Calculated properties

formula & case & functional & remark & result \\
\hline
GaN (P63mc) with Cd on 2.08% of the Ga sites (9.2×10²⁰ cm⁻³) & periodic array of neutral dopants, at the undoped r2SCAN lattice, no spin-orbit coupling & DFT-r2SCAN & not checked against measurements; the mass is rough, as the band is strongly mixed & band velocity at E_F normalised to the undoped value after correction for band folding by the dopant array 0.76 \\
Al-substituted In₂O₃ (Ia-3, 6.25% of the In sublattice, dopant concentration 1.9×10²¹ cm⁻³) & neutral dopant in a periodic supercell, site coordinated by 6 O, undoped r2SCAN lattice parameters, site symmetry -3, without SOC & TASK on r²SCAN geometries & not checked against measurements; another form is close in energy, and other methods may prefer it & conduction-band velocity normalised to the undoped value, after correction for supercell folding, at the energy to which one electron per dopant would fill the band 0.97; unfolded conduction band (CB) weight at the Fermi level for an electron density equal to the dopant density 97 %; proportion of conduction-band wavefunction weight on Al sites at E_F assuming one electron per dopant 0.6 %; pre-doping CB weight on the replaced atom at E_F for 1 e⁻ per dopant 3.4 % \\
2H-WSe2 (P63/mmc) with As on 2.08% of the Se sites (6.7×10²⁰ cm⁻³) & bulk layered crystal, periodic array of neutral dopants, at the undoped r2SCAN+rVV10 lattice, no spin-orbit coupling & r²SCAN on r²SCAN+rVV10 geometries & not checked against measurements & band velocity at E_F normalised to the undoped value after correction for band folding by the dopant array 0.96; Bloch spectral weight of the unfolded band at the Fermi level E_F 83 %; As contribution to the band at the Fermi level 3.8 %; projected weight of the undoped band on the atom to be replaced, at the Fermi surface 0.5 % \\
4H-SiC:Sn (P63mc, [Sn] = 3.0×10²¹ cm⁻³, 6.25% of C sites) & neutral dopant in a periodic supercell, hexagonal site with 4 Si neighbors, undoped r2SCAN lattice parameters, 3m site symmetry, without SOC & LAK on r²SCAN geometries & not checked against measurements; another form is close in energy, and other methods may prefer it; the doped cell is a semimetal & conduction-band velocity normalised to the undoped value, after correction for supercell folding, at the energy to which one electron per dopant would fill the band 0.94; unfolded conduction band (CB) weight at the Fermi level for an electron density equal to the dopant density 75 %; proportion of conduction-band wavefunction weight on Sn sites at E_F assuming one electron per dopant 5.4 %; pre-doping CB weight on the replaced atom at E_F for 1 e⁻ per dopant 1.4 % \\
P63mc ZnO containing 1.2×10²¹ cm⁻³ of Ta_Zn substitutional defects (2.78% of Zn sites) & ordered doping, neutral 3m-symmetry centers, lattice parameters constrained to undoped r2SCAN values, excluding spin-orbit coupling & LAK on r²SCAN geometries & not checked against measurements; its carriers are neither clearly free nor bound & conduction-band velocity normalised to the undoped value, after correction for supercell folding, at the energy to which one electron per dopant would fill the band 0.82; unfolded conduction band (CB) weight at the Fermi level for an electron density equal to the dopant density 65 %; proportion of conduction-band wavefunction weight on Ta sites at E_F assuming one electron per dopant 2.5 %; pre-doping CB weight on the replaced atom at E_F for 1 e⁻ per dopant 1.2 % \\
In₂O₃ (cubic, Ia-3) with a substitutional Al content of 9.5×10²⁰/cm³ (3.12% of In lattice sites) & neutral dopant in a periodic supercell, site coordinated by 6 O, undoped r2SCAN lattice parameters, site symmetry -3, without SOC & DFT-r2SCAN & not checked against measurements; another form is close in energy, and other methods may prefer it & conduction-band velocity normalised to the undoped value, after correction for supercell folding, at the energy to which one electron per dopant would fill the band 0.98; unfolded conduction band (CB) weight at the Fermi level for an electron density equal to the dopant density 99 %; proportion of conduction-band wavefunction weight on Al sites at E_F assuming one electron per dopant 0.5 %; pre-doping CB weight on the replaced atom at E_F for 1 e⁻ per dopant 1.8 % \\
SiGe (F-43m) with Sn on 3.12% of the Ge sites (7.3×10²⁰ cm⁻³) & ordered alloy, periodic array of neutral dopants, at the undoped r2SCAN lattice, no spin-orbit coupling & HSE06 on r²SCAN geometries & not checked against measurements & conduction-band velocity normalised to the undoped value, after correction for supercell folding, at the energy to which one electron per dopant would fill the band 1; unfolded conduction band (CB) weight at the Fermi level for an electron density equal to the dopant density 99 %; proportion of conduction-band wavefunction weight on Sn sites at E_F assuming one electron per dopant 1.7 %; pre-doping CB weight on the replaced atom at E_F for 1 e⁻ per dopant 1.7 % \\
F-43m 3C-SiC with Bi impurities filling 3.12% of the Si sites (N_Bi = 1.5×10²¹ cm⁻³) & periodically repeated neutral dopants, lattice constants fixed at the undoped r2SCAN values, no SOC & HSE06 on r²SCAN geometries & not checked against measurements & band velocity at E_F normalised to the undoped value after correction for band folding by the dopant array 0.99; Bloch spectral weight of the unfolded band at the Fermi level E_F 97 %; Bi contribution to the band at the Fermi level 4.8 %; projected weight of the undoped band on the atom to be replaced, at the Fermi surface 2.2 % \\
P-4m2 Si₃Ge containing P_Si substitutional defects at 2.5×10²⁰ cm⁻³ (0.694% of all Si sites) & ordered alloy, periodic array of neutral dopants, site beside 4 Si, at the undoped r2SCAN lattice, site symmetry -42m, no spin-orbit coupling & TASK on r²SCAN geometries & not checked against measurements; another form is close in energy, and other methods may prefer it & band velocity at E_F normalised to the undoped value after correction for band folding by the dopant array 1; Bloch spectral weight of the unfolded band at the Fermi level E_F 99 %; P contribution to the band at the Fermi level 0.6 %; projected weight of the undoped band on the atom to be replaced, at the Fermi surface 0.2 % \\
2H-WSe2 (P63/mmc) with Nb on 3.12% of the W sites (5.0×10²⁰ cm⁻³) & bulk layered crystal, periodic array of neutral dopants, at the undoped r2SCAN+rVV10 lattice, no spin-orbit coupling & LAK on r²SCAN+rVV10 geometries & not checked against measurements & band velocity at E_F normalised to the undoped value after correction for band folding by the dopant array 0.97; Bloch spectral weight of the unfolded band at the Fermi level E_F 82 %; Nb contribution to the band at the Fermi level 6.2 %; projected weight of the undoped band on the atom to be replaced, at the Fermi surface 2.3 % \\
Bi-substituted 3C-SiC (F-43m, 1.56% of the Si sublattice, dopant concentration 7.6×10²⁰ cm⁻³) & periodically repeated neutral dopants, lattice constants fixed at the undoped r2SCAN values, no SOC & TASK on r²SCAN geometries & not checked against measurements & band velocity at E_F normalised to the undoped value after correction for band folding by the dopant array 0.99; Bloch spectral weight of the unfolded band at the Fermi level E_F 99 %; Bi contribution to the band at the Fermi level 2.8 %; projected weight of the undoped band on the atom to be replaced, at the Fermi surface 1.1 % \\
β-Ga2O3 (C2/m) with Zr on 8.33% of the Ga sites (3.2×10²¹ cm⁻³) & periodic array of neutral dopants, site beside 6 O, at the undoped r2SCAN lattice, no spin-orbit coupling & LAK on r²SCAN geometries & not checked against measurements; the mass is rough, as the band is strongly mixed & band velocity at E_F normalised to the undoped value after correction for band folding by the dopant array 0.72 \\
Ge (Fd-3m) with Si on 1.56% of the Ge sites (6.8×10²⁰ cm⁻³) & periodic array of neutral dopants, at the undoped r2SCAN lattice, no spin-orbit coupling, conduction band edge taken at L & HSE06 on r²SCAN geometries & not checked against measurements & conduction-band velocity normalised to the undoped value, after correction for supercell folding, at the energy to which one electron per dopant would fill the band 0.99; unfolded conduction band (CB) weight at the Fermi level for an electron density equal to the dopant density 99 %; proportion of conduction-band wavefunction weight on Si sites at E_F assuming one electron per dopant 1.1 %; pre-doping CB weight on the replaced atom at E_F for 1 e⁻ per dopant 1.6 % \\
bulk SnO₂ (P42/mnm) in which Mo substitutes for 6.25 mol% of the Sn (dopant density 1.7×10²¹ cm⁻³) & periodically repeated neutral dopants, lattice constants fixed at the undoped r2SCAN values, no SOC & DFT-r2SCAN & not checked against measurements; dopant states pin the Fermi level, so the carrier count is an estimate & conduction-band velocity normalised to the undoped value, after correction for supercell folding, at the energy to which one electron per dopant would fill the band 0.92; unfolded conduction band (CB) weight at the Fermi level for an electron density equal to the dopant density 86 %; proportion of conduction-band wavefunction weight on Mo sites at E_F assuming one electron per dopant 4.3 %; pre-doping CB weight on the replaced atom at E_F for 1 e⁻ per dopant 3.2 % \\
3C-SiC (F-43m) with N on 1.56% of the C sites (7.6×10²⁰ cm⁻³) & periodic array of neutral dopants, at the undoped r2SCAN lattice, no spin-orbit coupling & HSE06 on r²SCAN geometries & not checked against measurements & band velocity at E_F normalised to the undoped value after correction for band folding by the dopant array 1.01; Bloch spectral weight of the unfolded band at the Fermi level E_F 97 %; N contribution to the band at the Fermi level 1.3 %; projected weight of the undoped band on the atom to be replaced, at the Fermi surface 0.4 % \\
P42/mnm SnO₂ containing 8.6×10²⁰ Cl atoms/cm³ in place of 1.56% of the O atoms & periodically repeated neutral impurities of C_2v symmetry, r2SCAN lattice of the pure host, spin-orbit coupling not included & DFT-r2SCAN & not checked against measurements; another form is close in energy, and other methods may prefer it & band velocity at E_F normalised to the undoped value after correction for band folding by the dopant array 0.99; Bloch spectral weight of the unfolded band at the Fermi level E_F 98 %; Cl contribution to the band at the Fermi level 1.0 %; projected weight of the undoped band on the atom to be replaced, at the Fermi surface 0.7 % \\
C2/m β-Ga₂O₃ with 2.78% Se-for-O substitution (1.6×10²¹ dopants per cm³) & periodic array of neutral dopants, site beside 3 Ga (1 of them tetrahedral), at the undoped r2SCAN lattice, no spin-orbit coupling & LAK on r²SCAN geometries & not checked against measurements & conduction-band velocity normalised to the undoped value, after correction for supercell folding, at the energy to which one electron per dopant would fill the band 1.01; unfolded conduction band (CB) weight at the Fermi level for an electron density equal to the dopant density 94 %; proportion of conduction-band wavefunction weight on Se sites at E_F assuming one electron per dopant 1.8 %; pre-doping CB weight on the replaced atom at E_F for 1 e⁻ per dopant 1.4 % \\
SnO2 (P42/mnm) with Si on 2.08% of the Sn sites (5.7×10²⁰ cm⁻³) & periodic array of neutral dopants, at the undoped r2SCAN lattice, no spin-orbit coupling & DFT-r2SCAN & not checked against measurements & conduction-band velocity normalised to the undoped value, after correction for supercell folding, at the energy to which one electron per dopant would fill the band 1; unfolded conduction band (CB) weight at the Fermi level for an electron density equal to the dopant density 99 %; proportion of conduction-band wavefunction weight on Si sites at E_F assuming one electron per dopant 0.5 %; pre-doping CB weight on the replaced atom at E_F for 1 e⁻ per dopant 1.1 % \\
In₂O₃ (cubic, Ia-3) with a substitutional Sn content of 4.8×10²⁰/cm³ (1.56% of In lattice sites) & neutral dopant in a periodic supercell, site coordinated by 6 O, undoped r2SCAN lattice parameters, site symmetry -3, without SOC & TASK on r²SCAN geometries & not checked against measurements; another form is close in energy, and other methods may prefer it & band velocity at E_F normalised to the undoped value after correction for band folding by the dopant array 1; Bloch spectral weight of the unfolded band at the Fermi level E_F 98 %; Sn contribution to the band at the Fermi level 1.8 %; projected weight of the undoped band on the atom to be replaced, at the Fermi surface 0.9 % \\
Al-substituted SiGe (F-43m, Ge-site dopant fraction 6.25%, dopant concentration 1.5×10²¹ cm⁻³) & long-range-ordered alloy, regularly spaced neutral dopants, constrained to the pristine r2SCAN cell, no SO coupling & HSE06 on r²SCAN geometries & not checked against measurements & band velocity at E_F normalised to the undoped value after correction for band folding by the dopant array 0.99; Bloch spectral weight of the unfolded band at the Fermi level E_F 86 %; Al contribution to the band at the Fermi level 4.7 %; projected weight of the undoped band on the atom to be replaced, at the Fermi surface 3.7 % \\
N-substituted SiGe (F-43m, Si-site dopant fraction 6.25%, dopant concentration 1.5×10²¹ cm⁻³) & long-range-ordered alloy, regularly spaced neutral dopants, constrained to the pristine r2SCAN cell, no SO coupling & HSE06 on r²SCAN geometries & not checked against measurements; its carriers are neither clearly free nor bound & conduction-band velocity normalised to the undoped value, after correction for supercell folding, at the energy to which one electron per dopant would fill the band 0.87; unfolded conduction band (CB) weight at the Fermi level for an electron density equal to the dopant density 68 %; proportion of conduction-band wavefunction weight on N sites at E_F assuming one electron per dopant 7.3 %; pre-doping CB weight on the replaced atom at E_F for 1 e⁻ per dopant 3.0 % \\
Ge-substituted GaAs (F-43m, As-site dopant fraction 6.25%, dopant concentration 1.4×10²¹ cm⁻³) & periodically repeated neutral dopants, lattice constants fixed at the undoped r2SCAN values, no SOC & TASK on r²SCAN geometries & not checked against measurements & band velocity at E_F normalised to the undoped value after correction for band folding by the dopant array 1.03; Bloch spectral weight of the unfolded band at the Fermi level E_F 77 %; Ge contribution to the band at the Fermi level 13 %; projected weight of the undoped band on the atom to be replaced, at the Fermi surface 4.5 % \\
Si₃Ge:P (space group P-4m2, 12.5% of Ge sites, [P] = 1.5×10²¹ cm⁻³) & long-range-ordered alloy, regularly spaced neutral dopants, constrained to the pristine r2SCAN cell, no SO coupling & DFT-r2SCAN & not checked against measurements & band velocity at E_F normalised to the undoped value after correction for band folding by the dopant array 0.98; Bloch spectral weight of the unfolded band at the Fermi level E_F 94 %; P contribution to the band at the Fermi level 7.9 %; projected weight of the undoped band on the atom to be replaced, at the Fermi surface 4.4 % \\
B-doped 4H-SiC (P6₃mc, 0.781% of Si sites substituted, 3.8×10²⁰ cm⁻³) & neutral dopant in a periodic supercell, hexagonal site with 4 C neighbors, undoped r2SCAN lattice parameters, 3m site symmetry, without SOC & LAK on r²SCAN geometries & not checked against measurements; another form is close in energy, and other methods may prefer it & band velocity at E_F normalised to the undoped value after correction for band folding by the dopant array 1.02; Bloch spectral weight of the unfolded band at the Fermi level E_F 72 %; B contribution to the band at the Fermi level 1.4 %; projected weight of the undoped band on the atom to be replaced, at the Fermi surface 0.2 % \\